Simulation summary

When the (11-20) surface of BaPtSb in P-6m2 (6.9 Å film) is calculated with DFT (r2SCAN), the work function φ is 3.4 eV.
When PtPdSn₈ in C222 is calculated with DFT (PBE), the DOS within ~0.2 eV of EF is 0.358 states/eV per atom.
When the (110) surface plane of cubic ZrN (film thickness 8.1 Å) is calculated with PET-OMAD-S (machine-learned potential), the surface energy σ is 2.8 J/m².
When the (0001) surface plane of dhcp Al (film thickness 4.7 Å) is calculated with DFT (LDA) (remark: doubtful: it includes the strain energy of another functional's geometry), the surface energy σ is 0.9 J/m². Measurements on Al (Fm-3m) find a mean surface energy of 0.98 J/m² (crystal-vapor).
When a (111) thin film of Fe (about 8 Å thick, with manganese in place of the outermost iron) is calculated with DFT (PBE) (remark: doubtful), the DOS within ~0.2 eV of EF is 1.379 states/eV per atom.
We ran optB88-vdW on a 2D sheet of SnPtSe₄ in C2/m (2 monolayers) and found that its valence band maximum below the vacuum level is 5.6 eV.
When a neutral Cu interstitial in Al2Cu in P-3m1 (27-atom cell) is calculated with PBE+D3(BJ), the DOS within ~0.4 eV of EF is 0.271 states/eV per atom.
We ran DFT (LDA) on CuBS₂ in I4̄2d (remark: doubtful: it includes the strain energy of another functional's geometry) and found that its ΔEf is -0.5 eV/atom.
We ran DFT (PBE) on PtCd₂ in Fm3̄m (remark: doubtful) and found that its DOS within ~0.4 eV of EF is 0.315 states/eV per atom.
When the (100) surface plane of polar orthorhombic HfO₂ in Pca2₁ (film thickness 10.4 Å) is calculated with DFT (PBE) (remark: doubtful: it includes the strain energy of another functional's geometry), the surface energy σ is 1.1 J/m².
When the (100) surface plane of Ti₃Nb in I4/mmm (film thickness 3.9 Å) is calculated with DFT (PBEsol), the avg. NN distance rNN is 2.645 Å, the slab thickness d between the centres of the outermost atoms is 1.937 Å and the min. internuclear distance is 2.628 Å.
When a 2D sheet of Al₄InGaTe₃Se₃ is calculated with revPBE, the valence band maximum below the vacuum level is 5.2 eV.
We ran DFT (PBEsol) on a neutral bismuth vacancy (V_{Bi}) in BiSb in R3m (periodic cell with 32 atoms) and found that its mean outward displacement of first-shell atoms from the defect site is -0.305 Å and its largest displacement of a host atom is 0.729 Å.
We ran DFT (LDA) on carbon-site phosphorus (P_{C}) (site 6 of 6) in GeSi₅C₆ in P3m1 (1 out of 24) (remark: doubtful: it includes the strain energy of another functional's geometry) and found that its substitutional energy is 2.3 eV.
When lanthanum-site bismuth (Bi_{La}) in LaAlO₃ in Imma (1 out of 8) is calculated with PET-OMat-S+D3(BJ) (machine-learned potential), the substitutional energy is 6.3 eV.
When the (110) surface plane of MoCrB₂ in I4₁md (film thickness 6.4 Å) is calculated with DFT (PBE) (remark: doubtful), the DOS within ~0.2 eV of EF is 0.610 states/eV per atom.